Simulation summary

bare Mo(110) versus amorphous Si3N4 with surface densities of 4.3 nm⁻² NH2 and 4.3 nm⁻² NH, initial uptake of MoCl5 after the inhibitor pivalic acid (100 Pa; a layer with a one-molecule gap in each cell wherever it stays), 10 Pa precursor partial pressure by transition-state theory on optB88-vdW//r2SCAN+rVV10 (no better than guessing on published processes) (remark: r2SCAN+rVV10 missed its lab check on sticking probabilities; first steps on ideal surfaces, not a film's selectivity; one patch of a glass that a learned potential made; the slab has a lower form; this approach missed its lab check on selectivity; uptake on Si3N4 is rough) => log10(R_Mo(110)/R_Si3N4) for uptake at 250 °C 0.7